Calculated properties

ωB97M-V//ωB97X-D3(BJ) run on dissociative electron attachment to gas-phase RhF(CO)3 yielding F⁻ and Rh(CO)3 (remark: not checked against measurements) finished: Eth (thermochemical, 0 K) = 0.99 eV
ωB97M-V//ωB97X-D3(BJ) run on gas-phase dissociative electron attachment e⁻ + ZrMeF → ZrMe + F⁻ (remark: not checked against measurements; a ground state's spin is unsure) finished: Eth (thermochemical, 0 K) = 3.31 eV